We ran PBE+D3(BJ) on a 2D sheet of Bi2MnTe4 (parallel-stacked bilayer, Te on top of Bi) and found that its ionisation energy is 4.51 eV.
When a 2D sheet of Bi2S3 (parallel-stacked bilayer, S on top of Bi) is calculated with HSE06@PBE, the ionisation energy is 6.45 eV.